First-principles data

| compound | symmetry | functional | result |
|---|---|---|---|
| PdInSn | F-43m, cubic | DFT (r2SCAN) | interband ε2 (3 eV) 7.5; interband ε2 (5 eV) 4.9 |
| Ca3PtSn3Bi2 | P-62m, hexagonal | r2SCAN+rVV10 | interband ε2 (0.5 eV) 54; interband ε2 (0.75 eV) 33; interband ε2 (1 eV) 26; interband ε2 (1.25 eV) 17; interband ε2 (1.5 eV) 13; interband ε2 (2 eV) 18 |
| MnAgZn4 | P4/mmm | DFT (r2SCAN) | interband ε2 (0.5 eV) 70; interband ε2 (0.75 eV) 53; interband ε2 (1 eV) 34; interband ε2 (1.25 eV) 25; interband ε2 (1.5 eV) 23; interband ε2 (2 eV) 20 |
| Hf2MnIr | Fm-3m, cubic | DFT (r2SCAN) | interband ε2 (0.5 eV) 33; interband ε2 (0.75 eV) 22; interband ε2 (1 eV) 21; interband ε2 (1.25 eV) 23; interband ε2 (1.5 eV) 25; interband ε2 (2 eV) 20 |
| Y2Ge | Cmcm, orthorhombic | DFT (r2SCAN) | interband ε2 (3 eV) 11; interband ε2 (5 eV) 8.4 |
| TiCoB | Pnma, orthorhombic | DFT (r2SCAN) | interband ε2 (0.5 eV) 47; interband ε2 (0.75 eV) 37; interband ε2 (1 eV) 39; interband ε2 (1.25 eV) 38; interband ε2 (1.5 eV) 32; interband ε2 (2 eV) 29 |
| Nb2Rh6B | Fm-3m, cubic | DFT (r2SCAN) | interband ε2 (3 eV) 41; interband ε2 (5 eV) 7.9 |
| ordered Hf0.75Ti0.25Ru | Pmmm, orthorhombic | DFT (r2SCAN) | interband ε2 (0.5 eV) 19; interband ε2 (0.75 eV) 28; interband ε2 (1 eV) 23; interband ε2 (1.25 eV) 21; interband ε2 (1.5 eV) 21; interband ε2 (2 eV) 27 |